Computed values

bare HfO<sub>2</sub>(001) (monoclinic, rearranged, 17.1 HF adsorbed per nm²), lateral cell area of 1.05 nm² / r²SCAN+rVV10 (remark: a rebuilt layer, which a real surface needn't reach) / mean Bader charge (added F bonded to 2 Hf, with at least one of those over 0.6 Å above it) -0.77 e / mean F-Hf bond length (added F bonded to 2 Hf, with at least one of those over 0.6 Å above it) 2.147 Å